First-principles data

PBEsol on HSE06 geometries gives As on Ge's site next to F on O's site in rutile GeO2 [P42/mnm] (charge +1, spin 1/2, about Cs symmetry, nucleus: F with 2 Ge at 1.92 to 1.98 Å, part of the defect, 2.25 Å from the atom with the most spin) (remark: this charge is never the stable one; in a test radical the isotropic part was over 25% off the all-electron value) an a_iso(¹⁹F) of 433 MHz and a ¹⁹F dipolar hyperfine coupling T (A∥ = A_iso + 2T) of 85.5 MHz. HSE06 gives the C–F complex (C_O–F_O) in ordered Hf0.5Zr0.5O2 [Pc, #7] (polar orthorhombic phase, Hf and Zr in alternate (001) planes, charge 0, spin 1/2, on the O site with 1 Hf and 2 Zr at a mean 2.11 Å and the O site with 2 Hf and 2 Zr at a mean 2.19 Å, about C1 symmetry, nucleus: F with 2 Zr at 2.20 to 2.28 Å, 1 Hf at 2.26 Å and 1 O at 2.44 Å, part of the defect, 2.82 Å from the atom with the most spin) (remark: this charge is never the stable one; in a test radical the isotropic part was over 25% off the all-electron value) an a_iso(¹⁹F) of -4.54 MHz and a ¹⁹F dipolar hyperfine coupling T (A∥ = A_iso + 2T) of 2.59 MHz. PBEsol on HSE06 geometries gives the F–Hf complex (F_O–Hf_La) in hexagonal La2O3 [P-3m1, #164] (charge -1, spin 1/2, on the O site with 6 La at a mean 2.73 Å, about C1 symmetry, nucleus: F with 5 La at 2.59 to 2.95 Å and 2 O at 2.92 to 2.97 Å, part of the defect, 2.76 Å from the atom with the most spin) (remark: the cell is far too small for this state; in a test radical the isotropic part was over 25% off the all-electron value) an a_iso(¹⁹F) of 10.1 MHz and a ¹⁹F dipolar hyperfine coupling T (A∥ = A_iso + 2T) of 0.70 MHz.